GGA-PBEsol gives a (11-20) slab of NaLiCl2 (sodium lithium chloride) in R-3m (9.4 Å thick film) a surface energy of 0.33 J/m2.
GGA-PBE gives a (010) slab of HfZrN2 (hafnium zirconium nitride) in C2/m (6.4 Å thick film) (remark: doubtful: it includes the strain energy of another functional's geometry) a surface energy of 2.76 J/m2.
GGA-PBEsol predicts that a (100) slab of Nb3B2 (niobium boride) in P4/mbm (12.3 Å thick film) has a surface energy of 3.50 J/m2.
GGA-PBEsol gives the GaAl4PSb4(11-20) surface in R3m (6.4 Å thick film) a surface energy of 0.63 J/m2.
RPBE+D3 predicts that the zincblende aluminum phosphide(110) surface (3.9 Å thick film) has a surface energy of 0.87 J/m2.
GGA-PBE predicts that a (001) slab of zinc metasilicate (ZnSiO3) in C2/m (11.0 Å thick film) (remark: doubtful: it includes the strain energy of another functional's geometry) has a surface energy of 0.64 J/m2.
r2SCAN meta-GGA predicts that the intermetallic Cu3Al2(001) surface in C2/m (10.3 Å thick film) (remark: doubtful: it includes the strain energy of another functional's geometry) has a surface energy of 1.55 J/m2.
PET-MAD-S 1.6 (machine-learned potential) gives a (010) slab of HfZrNbN3 (hafnium zirconium niobium nitride) in Imm2 (8.9 Å thick film) a surface energy of 1.31 J/m2.
optB88-vdW gives the orthorhombic nickel monosilicide(100) surface in Pnma (10.3 Å thick film) a surface energy of 2.31 J/m2.
GGA-PBE predicts that the C49 hafnium disilicide(001) surface (9.1 Å thick film) (remark: doubtful: it includes the strain energy of another functional's geometry) has a surface energy of 1.48 J/m2.
WC predicts that the (11-20) surface of SrAlSi in P-6m2 (4.2 Å film) (remark: doubtful: it includes the strain energy of another functional's geometry) has a surface energy of 1.00 J/m2.
GGA-PBE gives a (010) slab of VWSi4 (vanadium tungsten silicide) in Cmmm (11.7 Å thick film) (remark: doubtful: it includes the strain energy of another functional's geometry) a surface energy of 2.35 J/m2.
PET-MAD-S 1.6 (machine-learned potential) predicts that the (0001) surface of C40 NbSi2 in P6222 (6.6 Å film) has a surface energy of 2.27 J/m2.
GGA-PBEsol predicts that a (11-20) slab of chromium phosphide (CrP) in P6_3/mmc (9.1 Å thick film) (remark: doubtful: it includes the strain energy of another functional's geometry) has a surface energy of 2.17 J/m2.
GGA-PBEsol predicts that the (11-20) surface of Cd2SSe in P3m1 (6.3 Å film) has a surface energy of 0.37 J/m2.
GGA-PBE gives a (100) slab of Na4AgCl5 (sodium silver chloride) in Immm (8.0 Å thick film) a surface energy of 0.29 J/m2.
r2SCAN meta-GGA gives the Ge2BiSbTe5(010) surface in Cm (12.1 Å thick film) a surface energy of 0.13 J/m2.
GGA-PBE gives the B1 barium sulfide(110) surface (11.2 Å thick film) a surface energy of 0.69 J/m2.
PET-MAD-S 1.6 (machine-learned potential) predicts that the intermetallic TiWGa6(010) surface in C2/m (9.5 Å thick film) has a surface energy of 1.47 J/m2.
PET-MAD-S 1.6 (machine-learned potential) predicts that the (100) surface of Hf3Ge2 in P4/mbm (7.1 Å film) has a surface energy of 2.30 J/m2.
GGA-PBE gives a (010) slab of TaNbC2 (tantalum niobium carbide) in R-3m (9.4 Å thick film) (remark: doubtful: it includes the strain energy of another functional's geometry) a surface energy of 3.20 J/m2.
SevenNet-0 (machine-learned potential) predicts that the (111) surface of HfRh3 in Pm-3m (6.8 Å film) has a surface energy of 1.89 J/m2.
PET-OMat-S (machine-learned potential) gives a (11-20) slab of Hg2Zn3S5 (mercury zinc sulfide) in R3m (7.8 Å thick film) a surface energy of 0.20 J/m2.
GGA-PBE predicts that the bcc iron(001) surface in Im-3m (15.6 Å thick film) has a surface energy of 2.48 J/m2. Experimentally, Fe (bcc, Im-3m) has a mean surface energy of 2.1 J/m².